Calculated properties

crystal, symmetry, system, method, remark, result
hexagonal PuCl₃, P6₃/m, -, LDA+U, doubtful, DOS within ~0.4 eV of EF 0.658 states/eV per atom; spin polarisation of the electronic states near the Fermi level 100 %
orthorhombic Cu₄Mg₂SiGeSe₄S₄, Amm2, -, SCAN, doubtful: it includes the strain energy of another functional's geometry, ΔE_mix vs. Amm2 Cu₄Mg₂SiGeS₈ and Amm2 Cu₄Mg₂SiGeSe₈ 7.800 meV per atom
tetragonal ReOCl₄, I4, "neutral chlorine vacancy, 30-atom cell, from the pure elements", optB86b-vdW, doubtful: it includes the strain energy of another functional's geometry, formation energy E_f 1.97 eV
LiTl2FeF6, Fm-3m, -, r²SCAN+rVV10, -, highest spin moment of any atom 4.168 Bohr magnetons
La2Ir4Sn3Ge, P-4m2, "neutral Sn-on-Ir antisite (site 1 of 3), 30-atom cell", HSE06, -, DOS within ~0.4 eV of EF 0.438 states/eV per atom
orthorhombic Y₃AlSe₂, Immm, -, PET-MAD-S 1.6 (machine-learned potential), -, E_form -1.53 eV/atom
tetragonal Ta₂NbGe₂, P4/mbm, -, PBEsol, -, bulk modulus B 202 GPa
tetragonal MnFe₄PtNi₄(110) surface, P4mm, 3.6 Å film, PBEsol, -, E_surf 2.50 J/m2
trigonal ZrTaNb₄N₆, P3m1, "tungsten atom occupying a niobium lattice site (site 4 of 4), 1 in 16", PBEsol, -, ΔE_sub 2.17 eV
tetragonal ThAsS(101) surface, P4/nmm, 3.6 Å film, SG4, doubtful: it includes the strain energy of another functional's geometry, E_surf 1.05 J/m2
cubic HfNi₄Au, F-43m, "neutral nickel vacancy, 24-atom cell", r²SCAN+rVV10, -, DOS within ~0.4 eV of EF 0.772 states/eV per atom
CdNiF₄, -, "(010) thin film, about 10 Å thick ({110} on the underlying tetragonal axes), with Cl for the outermost F", HSE06, -, calculated bandgap 2.74 eV